DFT results

r2SCAN+rVV10 predicts that a Ga_Ge center in LaMnGe (space group #129) (1 in 8) has a density of states within about 0.4 eV of the Fermi energy of 0.589 states/eV per atom, a spin polarization near EF of -33.58 %, a total spin magnetic moment of the cell of 30.87 μ_B and a maximum spin magnetic moment on a single atom of 4.039 μ_B.

PBEsol gives Mn substituting for Co (site 2 of 3) in Ti3IrCo2 (space group P-3m1) (1 in 12) an a of 4.238 Å, a length of lattice vector c of 10.39 Å, an average of the 14 shortest interatomic distances from the doping site of 2.779 Å and a change in cell volume per atom of -0.125 %.